Calculated properties

[HSE06] rock-salt lead(II) selenide, Tiᵢ (remark: this charge state isn't settled): d_min(Ti–Se), q = +4 = 2.41 Å, d_min(Ti–Se), q = +3 = 2.51 Å, d_min(Ti–Se), q = +2 = 2.64 Å